SiO2(101) (α-cristobalite, 4.9 single silanols/nm²), reaction O-H* + SnBr4 → O-SnBr3* + HBr (first ligand exchange), periodic cell with a 1.63 nm² cross section | transition-state theory on rev-vdW-DF2//r2SCAN+rVV10 (remark: r2SCAN+rVV10 missed its lab check on barriers; the products lie above the transition state) | log10 of the rate of crossing the barrier in s⁻¹ (from the gas at 1 Torr, per free site, 100 °C) -4.4 | log10 of the rate of crossing the barrier in s⁻¹ (from the gas at 1 Torr, per free site, 200 °C) -3.7 | log10 of the rate of crossing the barrier in s⁻¹ (from the gas at 1 Torr, per free site, 300 °C) -3.3 | log10 of the rate of crossing the barrier in s⁻¹ (from the gas at 1 Torr, per free site, 400 °C) -2.9 | log10 of the rate constant of crossing the barrier in s⁻¹ (from the adsorbed state, 100 °C) 2.4 | log10 of the rate constant of crossing the barrier in s⁻¹ (from the adsorbed state, 200 °C) 4.3